Calculated properties

According to SOGGA, tetragonal Ag2PbS4Zn in I-4 (biaxially strained by -1.5% in the (001) plane) has an average volume per atom of 22.5 Å³/atom.
At the r2SCAN level, rhombohedral SbScSnTe4 in R3m shows a calculated energy gap of 0.48 eV.
At the r2SCAN level, hexagonal CdLiSb in P6_3mc shows an electron effective mass of 0.05 m_e.
According to r2SCAN, trigonal BeSeTeZn in P3m1 (1 GPa) has a lattice thermal conductivity at 300 K, averaged over x, y and z of 21.57 W m-1 K-1, a lattice thermal conductivity κ_⊥ (normal to c) at 300 K of 23.39 W m-1 K-1, a c-axis component of the lattice thermal conductivity tensor at 300 K of 17.92 W m-1 K-1 and a mean κ_lat of the monoisotopic crystal at T = 300 K of 23.74 W m-1 K-1.
According to PBEsol, KRhF6 in R-3 (remark: without LO-TO splitting) has a top zone-centre optical mode of 632 cm⁻¹.
According to PBEsol, ScAlN2 in R-3m (+2% biaxial strain in the (0001) plane) has an average volume per atom of 10.1 Å³/atom.
At the HISS level, Rh7Co in Fm-3m (remark: not the ground state) shows a magnetic moment per atom of 0.43 μ_B/atom.
According to PBEsol, HgSbAs in R3m (remark: without LO-TO splitting) has a top zone-centre optical mode of 201 cm⁻¹.
At the PET-OMat-S (machine-learned potential) level, Gd2Mn2Si5Ge in Amm2 shows a softest optical mode frequency at q = 0 (negative if unstable) of 87.74 cm⁻¹.
According to r2SCAN, Sr2RuGa in R3m (+0.75% biaxial strain in the (0001) plane) has an average volume per atom of 33.3 Å³/atom.
According to PBEsol, FeRu2Al in R-3m has a density of states N(E) averaged over approximately E_F ± 0.4 eV of 0.713 states/eV per atom, an isotropic shear modulus μ (Hill approximation) of 122.2 GPa, a Hill-averaged Young's modulus of 313.5 GPa, a stiffness matrix element C11 of 424.2 GPa, a stiffness matrix element C12 of 158.9 GPa and a stiffness matrix element C13 of 138.9 GPa.
At the HSE06+D3(BJ) level, monoclinic H3Nb2S6Ta in Cm (at the lattice parameters of TaNb2Se6H3) shows a calculated energy gap of 2.36 eV.